DFT results

Calculations on fourfold vacancy beside Sn in polar HfO2 at Δμ(O) = −3 eV with our DFT code (r2SCAN, Freysoldt) yield a thermal trap depth of the first electron of 2.62 eV, a relaxation energy for the first trapped electron of 1.43 eV, a photoionization energy of the first trapped electron of 4.05 eV and a BE of 0.185 eV.
With VASP (PBEsol, Makov-Payne), we obtain for vacant triply coordinated oxygen site next to one Nb and one Sc atom in ZrO$_2$ with Δμ(O) set to −4 eV a thermal trap depth of the first electron of 1.11 eV, a relaxation energy for the first trapped electron of 0.842 eV, a photoionization energy of the first trapped electron of 1.95 eV, a defect correlation energy U of 0.290 eV and a BE of 0.530 eV.